Calculated properties

* bare Pt(111), C atom (in CH3Ga; bonded to 3 H and Ga) of reacted GaMe3 (split into CH3Ga (on Pt) and 2 × CH3 (on Pt)), coverage 0.94 per nm²: RPBE ΔSCF on r2SCAN+rVV10 geometries (remark: its lab check passed, but had no case like this; other products may be lower) E<sub>B</sub>(C 1s) (E<sub>F</sub> = 0, calibrated to one experimental line) 283.69 eV
* Si–N bond cleavage in Si(NH<sub>2</sub>)<sub>2</sub>F-N(SiH<sub>3</sub>)<sub>2</sub> (a silicon nitride cluster model) by OH⁻ with N(CH<sub>3</sub>)<sub>4</sub>⁺ in aqueous solution, 3 additional explicit water molecules, 1 M preassociated etchant, associative pathway: LC-ωPBE-D3(BJ)/SMD//B3LYP-D4 (remark: this method missed its lab check) ΔG<sub>RC</sub> relative to isolated reactants (T = 25 °C) 32.7 kJ mol⁻¹, ΔG at 25 °C from the separated reactants to the first transition state (Si–O bond formation with hydrogen transfer) 46.9 kJ mol⁻¹, Gibbs free energy change for forming the intermediate adduct from the separated reactants at 25 °C -11.6 kJ mol⁻¹, ΔG<sub>TS2</sub> (Si-N breaking + H transfer, T = 25 °C, relative to the free reactants) 47.2 kJ mol⁻¹, G(product complex) − G(separated reactants) at 25 °C -26.9 kJ mol⁻¹
* amorphous In-Ga-Zn oxide (In:Ga:Zn = 4:1:1), Zn atom (with a share of the trapped electrons; neighbours O at 1.90, 2.03 and 2.15 Å; nearest metal Ga at 2.41 Å; 1.73 Å from the defect) at an O vacancy (charge 0; the missing O was bonded to 2 In, 1 Ga and 1 Zn; nearest metals Zn at 1.7 Å, Ga at 2.0 Å, In at 2.4 Å, In at 2.6 Å and Ga at 3.2 Å): LAK ΔSCF on r2SCAN geometries (remark: not checked against measurements; a learned potential made the glass) core-electron binding energy shift ΔCEBE of Zn 2p from the Zn mean in the defect-free film 0.27 eV
* non-crystalline In–Ga–Zn oxide with [In]:[Ga]:[Zn] = 5:1:6, O atom (bonded to 2 In and 3 Zn; 2.76 Å from the defect) at an O vacancy holding one H (charge -1; as H on metal; the missing O was bonded to 1 In and 2 Zn; nearest metals Zn at 1.9 Å, Zn at 2.0 Å, In at 2.4 Å, In at 2.7 Å and Zn at 2.8 Å): r2SCAN (remark: such values missed their lab check; a learned potential made the glass; metals trap two of the electrons, and in HSE06 such forms are almost never as stable as charge +1) ¹⁷O C_Q 2.82 MHz, asymmetry parameter of the nuclear quadrupole interaction 0.30
* beta-gallium sesquioxide, vacancy–Mg complex (VGa–MgGa), Ga sites: CN = 4 to O, d<sub>avg</sub> = 1.84 Å, and CN = 4 to O, d<sub>avg</sub> = 1.84 Å, M = 1 μB (q = +1), 2 μB (q = 0), metastable at q = 0: HSE06 (remark: the same atoms are lower as another defect; one charge is never the lowest (negative U); the pair isn't bound at some charges; such values missed their lab check) E<sub>rel</sub> (q = +1, from the q = 0 geometry) 1.87 eV, Huang–Rhys factor S for relaxation in charge state +1 from the geometry of charge state 0 21, accepting-mode phonon energy ħΩ for charge state +1, along the +1/0 configuration coordinate 90 meV, accepting-mode phonon energy ħΩ for charge state 0, along the +1/0 configuration coordinate 30 meV
* an O vacancy with added H near the interface of HfO2/SiO2 on Si(001) (model 2), 1.0 Å into the amorphous SiO2 from interface 1, the upper (001) face of Si against SiO2: HISS (remark: one site in one model; not checked against measurements) E<sub>bind</sub> of H (isolated-atom reference, positive = stable against loss of the atom), same charge +1 with and without the atom 4.57 eV, E<sub>bind</sub> of H (isolated-atom reference, positive = stable against loss of the atom), same charge 0 with and without the atom 2.29 eV, dissociation energy to release a free H atom with the Fermi level at the VBM of Si (positive if bound) 2.82 eV, energy required to remove H as a free atom with E<sub>F</sub> at the center of the Si bandgap 2.29 eV, binding energy referenced to a single H atom in vacuum (n-type limit with E<sub>F</sub> at the Si CBM, positive for exothermic binding) 2.29 eV
* a-Ga-Zn-O (cation ratio Ga:Zn = 1:1), O atom (neighbours Ga at 1.84 Å (which has 4 O), Zn at 1.98 Å (4 O), Zn at 2.02 Å (3 O), Zn at 2.08 Å (5 O); 3.36 Å from the defect) at an O vacancy holding one H (charge 0; as H on metal; the missing O was bonded to 1 Ga and 3 Zn; nearest metals Zn at 1.8 Å, Ga at 1.9 Å, Zn at 1.9 Å, Zn at 2.0 Å and Zn at 3.7 Å): r2SCAN (remark: a learned potential made the glass; it may ionize in a larger cell; this form is never the stable one in HSE06) integrated s spin density within the atom's PAW sphere 0.006 electrons, n<sub>p</sub>↑ − n<sub>p</sub>↓ within the atomic PAW sphere 0.036 electrons
* V_O near the a-La<sub>2</sub>O<sub>3</sub>/a-SiO<sub>2</sub> interface, interface 1, depth 1.6 Å into a-SiO<sub>2</sub>, first shell of 2 Si, Fermi energy at the a-La<sub>2</sub>O<sub>3</sub> VBM, molecular O<sub>2</sub> as reference: HISS (remark: one site in one model; not checked against measurements) E<sub>f</sub> (q = 0) 5.95 eV
* amorphous In-Ga oxide (In:Ga = 1:2), O atom (bonded to 3 Ga; 3.59 Å from the defect) at an O vacancy (charge +2; the missing O was bonded to 1 In and 2 Ga; nearest metals Ga at 2.0 Å, Ga at 2.3 Å, In at 2.5 Å, Ga at 2.9 Å and Ga at 3.1 Å): r2SCAN (remark: not checked against measurements; a learned potential made the glass; without the cell's charged background, about 0.2 eV higher per unit of positive charge; with the core hole its sign may differ) O 1s binding energy shift in the initial-state approximation, relative to the O mean in the pristine film 0.44 eV, O 1s binding energy shift in the initial-state approximation, relative to the same atom without the defect 0.28 eV
* gaseous AlMe2(OSiMe3), name: dimethyl(trimethylsiloxo)aluminium: binary-encounter-Bethe (BEB) theory on G0W0 levels//ωB97X-D3(BJ) (remark: not checked against measurements) k<sub>ion</sub> (Maxwellian electrons, k<sub>BT</sub> = 2 eV) 4.7e-16 m³/s, k<sub>ion</sub> (Maxwellian electrons, k<sub>BT</sub> = 3 eV) 4.3e-15 m³/s, k<sub>ion</sub> (Maxwellian electrons, k<sub>BT</sub> = 5 eV) 3.1e-14 m³/s, k<sub>ion</sub> (Maxwellian electrons, k<sub>BT</sub> = 10 eV) 1.7e-13 m³/s
* 4H-carborundum, complex of vanadium substituting for Si and B substituting for C, 4H polytype, charge 0, on the C site with 4 Si at 1.89 Å and the Si site with 4 C at 1.88 to 1.89 Å, atom: C with 3 Si at 1.88 to 1.89 Å and 1 V at 1.94 Å, 1.9 Å from the defect: PBEsol ΔSCF on r2SCAN geometries (remark: such values missed their lab check) C 1s core-level shift relative to the same site in the perfect crystal -0.20 eV, C 1s core-level shift with respect to the site-averaged pristine bulk value -0.22 eV
* Al4Sb3As (P-43m), B on As's site, an ordered alloy, with the pure elements as reservoirs: rev-vdW-DF2 with HSE06 band edges (remark: not checked against measurements) defect formation energy E^f for a mid-gap Fermi level 2.57 eV, most stable charge state with the Fermi level at midgap -2 e